Formula; System; Functional; Remark; Result
low quartz (SiO2); C_O–K_i center, defect charge of -1; r²SCAN; such values missed their lab check; "initial-state O 1s BE shift vs. pristine bulk (one atom, 4.2 Å from defect center) -0.03 eV; initial-state O 1s BE shift vs. pristine bulk (one atom, 4.7 Å from defect center) -1.64 eV; initial-state O 1s BE shift vs. pristine bulk (one atom, 4.8 Å from defect center) -1.27 eV; initial-state O 1s BE shift vs. pristine bulk (one atom, 5.7 Å from defect center) -1.93 eV"
clean, symmetrically dimerized (2×1) diamond(100) surface; "C atom (bonded to 3 H and C; C-C 1.49 Å) of intact adsorbed acetylacetone (enol), adsorbate coverage of 0.99 per nm²"; PBEsol ΔSCF on r2SCAN+rVV10 geometries; "not checked against measurements; at best metastable, as a reacted form is lower"; C 1s core-level shift with respect to C bound to 3 H and one C in gas-phase acetylacetone, 1.49 Å from its non-hydrogen neighbour -0.85 eV